Calculated properties

According to SevenNet-l3i5 (machine-learned potential), Mo2CAl [P-6m2] has a Hill shear modulus of 74.38 GPa, an E_Hill of 200.4 GPa, a second-order elastic constant C11 of 324.4 GPa, a second-order elastic constant C12 of 162.6 GPa, a second-order elastic constant C13 of 149.1 GPa and a second-order elastic constant C33 of 408.9 GPa.

At the GGA-PBEsol level, ordered CuIn₀.₅Al₀.₅O₂ [R3̄m, #166] shows a Hill shear modulus of 48.57 GPa, an E_Hill of 131.7 GPa, a second-order elastic constant C11 of 199.3 GPa, a second-order elastic constant C12 of 86.79 GPa and a second-order elastic constant C13 of 111.7 GPa.

At the GGA-PBEsol level, SiC (silicon carbide) [P3m1, #156] shows a Hill shear modulus of 167.2 GPa, an E_Hill of 394.9 GPa, a second-order elastic constant C11 of 479.7 GPa, a second-order elastic constant C12 of 87.80 GPa and a second-order elastic constant C13 of 55.28 GPa. Measurements on SiC (alpha, P63mc) find a shear modulus of 192 GPa (293 K). Measurements on SiC (α, P63mc) find a Young's modulus of 430 GPa (ceramic, extrapolated to zero porosity).

According to PET-OMAD-S (machine-learned potential), SrGa2 [P6/mmm] has a Hill shear modulus of 27.15 GPa, an E_Hill of 66.33 GPa, a second-order elastic constant C11 of 96.46 GPa, a second-order elastic constant C12 of 25.61 GPa, a second-order elastic constant C13 of 22.56 GPa and a second-order elastic constant C33 of 46.07 GPa.